DFT results

bare Ru(0001), reaction [C4H9S]* + HfCpCl3 → Cl* + [C4H9S]Hf(C5H5)Cl2 (HfCpCl3 = trichloro(cyclopentadienyl)hafnium) at a full inhibitor layer of butanethiol (bound by BuSH → C4H9S* + ½ H2; 5.7 per nm²), 1.57 nm² cell / rev-vdW-DF2//r²SCAN+rVV10 (remark: not checked against measurements; from a constrained structure, not a true saddle) / apparent activation energy relative to the separated reactants 4.24 eV / ΔE‡ (from the adsorbed state) 4.68 eV